Calculated properties

[B2GP-PLYP-D3(BJ)//ωB97X-D3(BJ)] the gas-phase dissociative electron attachment e⁻ + SeMe(iPr) → Se(iPr) + CH3⁻ (remark: not checked against measurements): minimum energy thermochemically required for the reaction at 0 K = 2.62 eV
[B2GP-PLYP-D3(BJ)//ωB97X-D3(BJ)] the gas-phase dissociative ionization e⁻ + Zr(OEt) → Zr⁺ + OEt + 2 e⁻ (remark: not checked against measurements; spin-contaminated; an atom's spin-orbit lowering may be too small; a structure keeps a stray imaginary mode): minimum energy thermochemically required for the reaction at 0 K = 11.35 eV
[ωB97M-V//ωB97X-D3(BJ)] dissociative attachment process e + Si(CF3)F2 → F + Si(CF3)F⁻ in the gas phase (remark: not checked against measurements): minimum energy thermochemically required for the reaction at 0 K = 3.55 eV
[PBE0-D3(BJ)//ωB97X-D3(BJ)] gas-phase dissociative electron attachment e⁻ + Ga(SiMe3)Cl2 → Ga(SiMe3)Cl⁻ + Cl (remark: not checked against measurements): minimum energy thermochemically required for the reaction at 0 K = 2.64 eV
[PBE0-D3(BJ)//ωB97X-D3(BJ)] polar dissociation of an isolated POI molecule to PO⁺ and I⁻ by electron impact (remark: not checked against measurements): minimum energy thermochemically required for the reaction at 0 K = 8.07 eV
[PBE0-D3(BJ)//ωB97X-D3(BJ)] gas-phase DEA channel SnF4(CO) + e⁻ → SnF4⁻ + CO (remark: not checked against measurements): minimum energy thermochemically required for the reaction at 0 K = -2.23 eV
[r2SCAN-D4//ωB97X-D3(BJ)] the gas-phase dissociative electron attachment e⁻ + ZnCl(NC4H8) → Zn(NC4H8)⁻ + Cl, ligand: pyrrolidino (remark: not checked against measurements): minimum energy thermochemically required for the reaction at 0 K = 3.17 eV
[r2SCAN-D4//ωB97X-D3(BJ)] gas-phase dissociative ionization e⁻ + MeSH → SMe⁺ + H + 2 e⁻, parent molecule: methanethiol (remark: not checked against measurements): minimum energy thermochemically required for the reaction at 0 K = 12.62 eV
[B2GP-PLYP-D3(BJ)//ωB97X-D3(BJ)] gas-phase dissociative ionization e⁻ + OiPr → MeCHO⁺ + CH3 + 2 e⁻, parent molecule: isopropoxyl radical (remark: not checked against measurements): minimum energy thermochemically required for the reaction at 0 K = 10.34 eV
[B2GP-PLYP-D3(BJ)//ωB97X-D3(BJ)] the gas-phase dissociative ionization e⁻ + FeCl3 → FeCl2⁺ + Cl + 2 e⁻ (remark: not checked against measurements): minimum energy thermochemically required for the reaction at 0 K = 12.43 eV
[PBE0-D3(BJ)//ωB97X-D3(BJ)] gas-phase dissociative electron attachment e⁻ + Si(OEt)3 → Si(OEt)2⁻ + OEt (remark: not checked against measurements; a structure keeps a stray imaginary mode): minimum energy thermochemically required for the reaction at 0 K = 2.84 eV
[B2GP-PLYP-D3(BJ)//ωB97X-D3(BJ)] gas-phase ion-pair formation e⁻ + Al(acac)3 → Al(acac)2⁺ + acac⁻ + e⁻, acac: acetylacetonato (remark: not checked against measurements): minimum energy thermochemically required for the reaction at 0 K = 6.33 eV
[CCSD(T)//ωB97X-D3(BJ)] the gas-phase dissociative ionization e⁻ + La(SH)3 → La(SH)2⁺ + SH + 2 e⁻ (remark: not checked against measurements): minimum energy thermochemically required for the reaction at 0 K = 9.68 eV
[r2SCAN-D4//ωB97X-D3(BJ)] gas-phase dissociative ionization e⁻ + MoEtCl → MoEt⁺ (rearranged) + Cl + 2 e⁻ (remark: not checked against measurements): minimum energy thermochemically required for the reaction at 0 K = 11.17 eV
[r2SCAN-D4//ωB97X-D3(BJ)] gas-phase dissociative ionization e⁻ + BCl(NEt2) → B(NEt2) + Cl⁺ + 2 e⁻ (remark: not checked against measurements): minimum energy thermochemically required for the reaction at 0 K = 17.17 eV
[PBE0-D3(BJ)//ωB97X-D3(BJ)] appearance of I⁺ from gaseous PtI4 under electron impact (co-products: PtI3 + 2 e⁻) (remark: not checked against measurements; includes a large, rough spin-orbit shift): minimum energy thermochemically required for the reaction at 0 K = 11.61 eV
[B2GP-PLYP-D3(BJ)//ωB97X-D3(BJ)] reaction TiF2Cl(g) + e⁻ → TiFCl(g) + F⁻(g) (remark: not checked against measurements): minimum energy thermochemically required for the reaction at 0 K = 2.86 eV
[PBE0-D3(BJ)//ωB97X-D3(BJ)] appearance of H⁺ from gaseous ZrH2Cl2 under electron impact (co-products: ZrHCl2 + 2 e⁻) (remark: not checked against measurements): minimum energy thermochemically required for the reaction at 0 K = 16.51 eV
[PBE0-D3(BJ)//ωB97X-D3(BJ)] polar dissociation of an isolated SbBr3 molecule to SbBr2⁺ and Br⁻ by electron impact (remark: not checked against measurements): minimum energy thermochemically required for the reaction at 0 K = 7.61 eV
[r2SCAN-D4//ωB97X-D3(BJ)] gas-phase ion-pair formation e⁻ + ScCl3(NHMe2) → ScCl3⁻ + HNMe2⁺ + e⁻ (remark: not checked against measurements): minimum energy thermochemically required for the reaction at 0 K = 7.89 eV
[CCSD(T)//ωB97X-D3(BJ)] gas-phase dissociative electron attachment e⁻ + SiH3Ph → SiH2Ph⁻ + H (remark: not checked against measurements): minimum energy thermochemically required for the reaction at 0 K = 2.33 eV
[r2SCAN-D4//ωB97X-D3(BJ)] gas-phase dissociative ionization e⁻ + GaF3(NCMe) → GaF3⁺ + MeCN + 2 e⁻, NCMe: acetonitrile (remark: not checked against measurements): minimum energy thermochemically required for the reaction at 0 K = 14.68 eV
[CCSD(T)//ωB97X-D3(BJ)] gas-phase DEA pathway from CoCl(OH) to the fragment anion OH⁻ and its neutral counterpart CoCl (remark: not checked against measurements; spin-contaminated): minimum energy thermochemically required for the reaction at 0 K = 2.63 eV
[PBE0-D3(BJ)//ωB97X-D3(BJ)] polar dissociation of an isolated RhF(OH) molecule to Rh(OH)⁺ and F⁻ by electron impact (remark: not checked against measurements; a ground state's spin is unsure): minimum energy thermochemically required for the reaction at 0 K = 9.41 eV